Calculated properties

La4AsSeS2 (space group P2/m) by r2SCAN+rVV10 -> second-order elastic constant C46 27.5 GPa
monoclinic K2CaCu2Cl6 (space group C2/m, #12) by r2SCAN with spin–orbit coupling -> r2SCAN gap with SOC 2.80 eV
monoclinic YbGeF7 (space group P21, #4) by DFT-r2SCAN -> convex hull distance ΔE_hull 0.0 meV per atom, energy of cohesion 4.65 eV/atom, mass per unit volume 5.37 g/cm3, ΔE_f with SOC -3.328 eV/atom
orthorhombic Ti5Nb3 (space group Pmm2, #25) by DFT-r2SCAN (remark: metallic, and in good metals electrons carry most of the heat) -> ratio of bulk to shear moduli (K/G) 3.85, longitudinal sound velocity 5.17 km/s, transverse elastic wave velocity v_t 2.27 km/s, v_m 2.57 km/s, Debye temperature 293 K, theoretical minimum κ_L 0.80 W m⁻¹ K⁻¹